| Compound | Space group | Theory | Remark | Formation energy per atom [eV atom⁻¹] |
|---|---|---|---|---|
| V2TaMoS8 | Imm2 | optPBE-vdW | doubtful: it includes the strain energy of another functional's geometry | -1.05 |
| La₂CaO₂ | I4/mmm, No. 139 | DFT (LDA) | - | -2.34 |